A (100)-oriented surface of PoO2 (Fm-3m) was studied in r2SCAN+rVV10 (remark: perhaps lowered by a distortion), where its surface energy equals 0.91 J/m².
Within HSE06, KNaTaNbO6 (P42mc) is found to have a theoretical least direct gap of 3.29 eV and a theoretical band gap with spin-orbit coupling of 3.28 eV.
Ba6Ru3O14 (P3) was studied in r2SCAN, where its volume equals 17.9 Å³ per atom.
Within HSE06, GaAl4As3P2 (P21) is found to have a theoretical least direct gap of 2.52 eV, a density of 3.52 g/cm³ and an energy above competing phases of 16 meV/atom.
Li substituting for Mg in Mg3CrN4 (I-42m) was studied in r2SCAN+rVV10, where its room-temperature width of the acceptor's emission band equals 0.45 eV.
TcSi15N31F (R3) was studied in r2SCAN, where its bulk modulus equals 332 GPa.
Within rev-vdW-DF2, NbO(PO4) (P4/n) is found to have a net magnetic moment of 0.00 μB per atom.
Ho2Mn2O7 (P2_1) was studied in r2SCAN+U, where its volume equals 10.9 Å³ per atom.
Within r2SCAN+rVV10, LiGeO2F (Pbca) is found to have a density of 4.80 g/cm³ and a cohesive energy of 4.78 eV/atom.
MgSnO3 (P-31c) was studied in r2SCAN, where its volume equals 11.4 Å³ per atom.
CsAl3Ge3O11 (P21) was studied in r2SCAN, where its bulk modulus equals 53 GPa.
Within HSE06, Ca3SiO (R-3) is found to have a density of 2.34 g/cm³ and an energy above competing phases of 328 meV/atom.
Within r2SCAN, the (10-1) surface of Sr2Ca3Si2N6 (C2/m) is found to have a surface energy of 1.03 J/m².
A (10-11)-oriented surface of WAlGe (P3_212) was studied in r2SCAN, where its surface energy equals 2.01 J/m².
Within HSE06, MgBeTe2 (I-42d) is found to have a theoretical least direct gap of 2.89 eV and a theoretical band gap with spin-orbit coupling of 2.61 eV.
Ni8N (Pmma) was studied in r2SCAN (remark: the magnetic order is undecided), where its largest atomic moment equals 0.85 μB, its magnetisation equals 0.00 T, its size of the spin polarisation at Fermi level equals 0.00 % and its lead of parallel spins over the best other order equals 0.0 meV per magnetic atom.
Hf3NiPt2Sn3 (Imm2) was studied in r2SCAN, where its formation energy equals -0.94 eV per atom.
Within HSE06, Ti2O2(SO4)(OH)2·2H2O (C2/c) is found to have a theoretical least direct gap of 5.14 eV.
Within GW (G0W0 from r2SCAN), K2MgTiO4 (Pca2_1) is found to have a theoretical band gap of 6.79 eV.
RhPt2Cu (Cmmm) was studied in r2SCAN, where its net magnetic moment equals 0.00 μB per atom.
Within r2SCAN, HfGe2 (Immm) is found to have a net magnetic moment of 0.00 μB per atom.
Within an optimally tuned hybrid with spin-orbit coupling, BaH2S4 (P21) is found to have a theoretical band gap of 3.14 eV.
Within HSE06, PbCd3Si2O9 (P2_1/c) is found to have a theoretical band gap of 2.33 eV.
Within r2SCAN+U, MgNi2O4 (Imma) is found to have a volume of 10.0 Å³ per atom.